First-principles data

Compound & Symmetry & Case & Theory & Remark & Result \\
\hline
HfZrO$_{4}$ (hafnium zirconium oxide) & Pc & Co on the Hf site, polar orthorhombic phase, Hf and Zr in alternate (001) planes, charge -1, spin 2, about C1 symmetry, nucleus: O with 1 Co at 2.01 Å, 1 Hf at 2.02 Å and 1 Zr at 2.13 Å, 2.01 Å from the atom with the most spin & HSE06 & - & a$_{iso}$(¹⁷O) -15.0 MHz; axial component of the ¹⁷O hyperfine tensor, (A∥ − A$_{iso}$)/2 -4.12 MHz; ¹⁷O NQCC -2.18 MHz; electric field gradient asymmetry parameter 0.78; Voronoi atomic spin population ρ 0.120 electrons; net s-electron spin within the atom's projector augmented-wave sphere 0.008 electrons \\
clean Ni(111) & - & ordered monolayer of the phosphonic acid C6H7O3P (R-PO(OH)2 → RPO3H* + ½ H2, R = phenyl), Γ = 3.85 molecules nm⁻², 2/cell & rev-vdW-DF2 & this kind of calculation missed its lab check; such tilts were far too large & average tail tilt angle from the surface normal 32.5 degrees \\
IrSi (iridium silicide) & Pnma & freestanding 1.26-nm-thick (001)-oriented thin film, 16 atomic layers thick, terminated on each side by Si 0.89 Å above the next Ir plane before relaxation, current in the [010] direction at 300 K & RPBE on rescaled r²SCAN geometries & not checked against measurements & ballistic conductance per unit width at E − E$_{F}$ = -0.2 eV 9.92 G₀/nm; ballistic conductance per unit width at E − E$_{F}$ = -0.1 eV 9.53 G₀/nm; ballistic conductance per unit width at E − E$_{F}$ = +0.1 eV 11.9 G₀/nm; ballistic conductance per unit width at E − E$_{F}$ = +0.2 eV 11.5 G₀/nm \\
O vacancy with added 2 F near the interface of SiO2 on Si0.75Ge0.25(001) strained to Si & - & 1.8 Å into the a-SiO$_{2}$ from interface 1 & HISS & one site in one model; its depth differs with its charge; not checked against measurements & total energy gain from adding 2 free F atoms, charge state 0 throughout 10.83 eV; binding energy relative to 2 free F atoms (positive if bound), Fermi level at the VBM of Si$_{0.75}$Ge$_{0.25}$ 10.83 eV; binding energy w.r.t. 2 gas-phase F atoms (positive when bound), mid-gap Fermi level of Si$_{0.75}$Ge$_{0.25}$ 10.83 eV; energy released on binding 2 free F atoms, E$_{F}$ = E$_{CBM}$ of Si$_{0.75}$Ge$_{0.25}$ 10.83 eV \\
Ge(001)-(2×1):Cl surface (termination intact outside the sites involved) & - & band of the umbrella of SiH3 bonded to Ge (one mode per cell) at the reacting site after the step SiH4(g) → SiH3* + H* (at the two atoms of one dimer (bare Ge and bare Ge)), 2.6 nm² surface cell & r²SCAN+rVV10 & the product may have lower forms & ω$_{harm}$ 838 1/cm; harmonic frequency ω of the deuterated analog (D for H) 619 1/cm \\
silicon nitride wet-etch step in which water, aided by H$_{3}$PO$_{4}$, cleaves the Si–N bond of Si(NH$_{2}$)$_{2}$-NH in the ring cluster model Si(NH$_{2}$)$_{2}$NH(SiH$_{2}$NH)$_{3}$ in aqueous solution & - & plus 3 explicit H2O, etchant conc. 1 M, proceeding associatively & LC-ωPBE-D3(BJ)/SMD//B3LYP-D4 & this method missed its lab check & Gibbs free energy of the reactant complex relative to the separated reactants at 25 °C -18.3 kJ mol⁻¹; ΔG‡(TS1) vs. separated reactants (Si–O formation, 25 °C) 12.8 kJ mol⁻¹; Gibbs free energy of the first intermediate (adduct) relative to the separated reactants at 25 °C -42.6 kJ mol⁻¹; ΔG(TS2, 2 H transfers) vs. separated reactants at 25 °C -28.7 kJ mol⁻¹; Gibbs free energy change from the separated reactants to the second intermediate, an adduct, at 25 °C -61.4 kJ mol⁻¹; G$_{rel}$ of the 3rd TS (Si-O bond-forming step, T = 25 °C, zero at separated reactants) -16.4 kJ mol⁻¹ \\
dissociation of adsorbed Al(CH$_{3}$CH(CH$_{2}$)CH$_{3}$)2(Cp) into adsorbed Al(CH$_{3}$CH(CH$_{2}$)CH$_{3}$)2 and adsorbed Cp on Al/Ru-terminated RuAl(110) & - & - & harmonic transition-state theory on optB88-vdW//rev-vdW-DF2 & the same calculation in rev-vdW-DF2 missed its lab check on barriers; an adsorbate's ring lies on the surface, and has nearly left its metal & log10(k$_{1}$/s⁻¹), forward step, T = 200 °C 10.3; log10(k$_{1}$/s⁻¹), forward step, T = 300 °C 11.0; log10(k$_{1}$/s⁻¹), forward step, T = 400 °C 11.5 \\
amorphous Si3N4 with 4.3 NH2 and 4.3 NH per nm² & - & etch step (*N)2Si(OH)2 + H2O(g) + H2O(g) → (*N)Si(OH)3 + *NH + H2O(g) (H2O breaking the Si-N back bond, with a second H2O as the proton's relay; once the site has reacted with 1 H2O), at the Si that starts bonded to O at 1.65, O at 1.66, N at 1.74 and N at 1.74 Å, whose 1.74 Å bond breaks, 1.16 nm² cell & rev-vdW-DF2//r²SCAN+rVV10 & r2SCAN+rVV10 missed its lab check on barriers; its edge-sharing tetrahedra may be unusually reactive; one patch of a glass that a learned potential made; one site of one small amorphous model; the surface is metastable, as it has a lower form & activation energy from the adsorbed state 1.35 eV; transition state energy E$_{TS}$ referenced to the free reactants 0.24 eV; backward barrier from the surface-bound products 0.79 eV \\
bare TiN(100) & - & reaction WCl5 → WCl4* + Cl* (dissociative adsorption), 1.16 nm² cell & RPBE//r²SCAN+rVV10 & r2SCAN+rVV10 missed its lab check on barriers; its electronic state is in doubt & activation energy from the adsorbed state 0.94 eV; relative energy of the transition state (zero = separated reactants) -2.28 eV; E$_{a}$,rev 0.89 eV \\
individual Pt atom on the (0001) surface of Zn & - & - & r²SCAN+rVV10 & - & adatom–Zn bond length (shortest) at the lowest-barrier diffusion transition state 2.35 Å; saddle-point height over the outermost atom of the clean surface, lowest-energy hopping path 1.54 Å; Bader charge at the transition state for the most favourable hop -0.77 e; unsigned Hirshfeld spin moment of the adatom in the transition state for the easiest hop 0.00 μ_B \\
monoclinic HfO2 & P21/c & Ba on Hf's site next to F on O's site, charge 0, spin 1/2, on the O site with 3 Hf at a mean 2.08 Å, about C1 symmetry, nucleus: Hf with 7 O at 2.00 to 2.76 Å, 2.76 Å from the atom with the most spin & PBEsol on HSE06 geometries & this charge is never the stable one; the isotropic part lacks core polarization & isotropic component of the ¹⁷⁷Hf hyperfine tensor -12.0 MHz; axial part (A∥ − A$_{iso}$)/2 of the ¹⁷⁷Hf hyperfine tensor 0.17 MHz \\
the reaction CH3OH* → CH3* + OH* on Mo(321) precovered with 2.7 CH2CHCH2 per nm² & - & 1.11 nm² cell & harmonic transition-state theory on r²SCAN+rVV10//rev-vdW-DF2 & the same calculation in rev-vdW-DF2 missed its lab check on clean surfaces' barriers; a structure isn't fully relaxed & log10(k$_{1}$/s⁻¹), forward step, T = 200 °C 7.8; log10(k$_{1}$/s⁻¹), forward step, T = 300 °C 9.1; log10(k$_{1}$/s⁻¹), forward step, T = 400 °C 10.0; log10 of the reverse rate constant in s⁻¹ at 300 °C, per site at unit coverages -11.3 \\